| Compound | Space group | System | Theory | Result |
|---|---|---|---|---|
| Ti2CN | Imma | - | r2SCAN | volume 9.8 Å³ per atom |
| RbCu2TaSe4 | Ama2 | - | r²SCAN+rVV10 | density 5.67 g/cm³; energy above competing phases -11 meV/atom; cohesive energy 4.39 eV/atom |
| Ca2Si3 | Cmcm | (010) surface | r2SCAN | surface energy 0.58 J/m² |
| N6 Zn1 | C2 | - | HSE06 with spin-orbit coupling | calculated band gap 4.86 eV |